Calculated properties

Formula  Functional  Remark  Forward activation barrier from the adsorbed reactant [eV]
reaction MoCp(NO)* → Mo(NO)* + (Cp)* on Mo(110)  RPBE//rev-vdW-DF2  the path may rise further; only an estimate, as no saddle converged  1.24